Computed values

[r²SCAN] CdP4 (space group P21/c): rms displacement at 298 K (Cd, a) = 0.176 Å, rms displacement at 298 K (Cd, b) = 0.176 Å, rms displacement at 298 K (Cd, c) = 0.120 Å, rms displacement at 298 K (P, a) = 0.093 Å, rms displacement at 298 K (P, b) = 0.089 Å, rms displacement at 298 K (P, c) = 0.088 Å
[r²SCAN] Mo2C (space group No. 162): rms displacement at 298 K (Mo, c) = 0.058 Å, rms displacement at 298 K (Mo, perpendicular to c) = 0.059 Å, rms displacement at 298 K (C, c) = 0.067 Å, rms displacement at 298 K (C, perpendicular to c) = 0.061 Å
[r²SCAN] Ca2Mg2GeSi (space group No. 99): rms displacement at 298 K (Ca, c) = 0.100 Å, rms displacement at 298 K (Ca, perpendicular to c) = 0.111 Å, rms displacement at 298 K (Mg, c) = 0.102 Å, rms displacement at 298 K (Mg, perpendicular to c) = 0.093 Å, rms displacement at 298 K (Ge, c) = 0.092 Å, rms displacement at 298 K (Ge, perpendicular to c) = 0.092 Å
[r²SCAN+rVV10] 2H-LaBr2 (space group No. 194): rms displacement at 298 K (La, c) = 0.126 Å, rms displacement at 298 K (La, perpendicular to c) = 0.101 Å, rms displacement at 298 K (Br, c) = 0.117 Å, rms displacement at 298 K (Br, perpendicular to c) = 0.132 Å
[r²SCAN] RbCo2Se3 (space group No. 63): rms displacement at 298 K (Rb, a) = 0.180 Å, rms displacement at 298 K (Rb, b) = 0.227 Å, rms displacement at 298 K (Rb, c) = 0.156 Å, rms displacement at 298 K (Co, a) = 0.126 Å, rms displacement at 298 K (Co, b) = 0.155 Å, rms displacement at 298 K (Co, c) = 0.110 Å
[r²SCAN+U] NiIrSbO6 (space group No. 102): rms displacement at 298 K (Ni, c) = 0.053 Å, rms displacement at 298 K (Ni, perpendicular to c) = 0.061 Å, rms displacement at 298 K (Ir, c) = 0.043 Å, rms displacement at 298 K (Ir, perpendicular to c) = 0.047 Å, rms displacement at 298 K (Sb, c) = 0.047 Å, rms displacement at 298 K (Sb, perpendicular to c) = 0.052 Å
[r²SCAN+rVV10] CsPrHgSe3 (space group No. 63): rms displacement at 298 K (Hg, a) = 0.146 Å, rms displacement at 298 K (Hg, b) = 0.167 Å, rms displacement at 298 K (Hg, c) = 0.113 Å, rms displacement at 298 K (Se, a) = 0.111 Å, rms displacement at 298 K (Se, b) = 0.123 Å, rms displacement at 298 K (Se, c) = 0.113 Å
[r²SCAN] calcium-ferrite-type CaGa2O4: rms displacement at 298 K (O, a) = 0.068 Å, rms displacement at 298 K (O, b) = 0.065 Å, rms displacement at 298 K (O, c) = 0.067 Å
[r²SCAN] BaSrSn (space group No. 62): rms displacement at 298 K (Sn, a) = 0.125 Å, rms displacement at 298 K (Sn, b) = 0.118 Å, rms displacement at 298 K (Sn, c) = 0.119 Å
[r²SCAN+rVV10] Na2Ca3Br8 (space group No. 12): rms displacement at 298 K (Br, a) = 0.181 Å, rms displacement at 298 K (Br, b) = 0.171 Å, rms displacement at 298 K (Br, c) = 0.184 Å
[r²SCAN+rVV10] Sr2ZnAsP (space group No. 36): rms displacement at 298 K (As, a) = 0.082 Å, rms displacement at 298 K (As, b) = 0.097 Å, rms displacement at 298 K (As, c) = 0.089 Å, rms displacement at 298 K (P, a) = 0.084 Å, rms displacement at 298 K (P, b) = 0.092 Å, rms displacement at 298 K (P, c) = 0.105 Å
[r²SCAN] Na2SnTeO6 (space group No. 14): rms displacement at 298 K (Te, a) = 0.049 Å, rms displacement at 298 K (Te, b) = 0.048 Å, rms displacement at 298 K (Te, c) = 0.049 Å, rms displacement at 298 K (O, a) = 0.080 Å, rms displacement at 298 K (O, b) = 0.084 Å, rms displacement at 298 K (O, c) = 0.082 Å